Computed values

Formula	System	Functional	Remark	a_iso(¹⁴N) [MHz]	¹⁴N anisotropic hyperfine constant b (A∥ = a + 2b) [MHz]	¹⁴N quadrupole coupling constant e²qQ/h [MHz]	Voronoi spin population of the atom [electrons]
beta-trisilicon tetranitride	carbon–carbon complex (C(N)–C(N)), charge -1, spin 1/2, on the N site with 3 Si at a mean 1.73 Å and the N site with 3 Si at a mean 1.73 Å, about C3h symmetry, nucleus: N with 3 Si at 1.73 to 1.76 Å, 2.94 Å from the atom with the most spin, mean of 6 alike	PBEsol on HSE06 geometries	this charge is never the stable one	2.00	0.44	-2.13	0.008